RbGeVBr6 (No. 149) was studied in r2SCAN+U+rVV10, where its electron mass (in the ab plane) equals 4.0 m_e and its electron mass (along c) equals 9.3 m_e.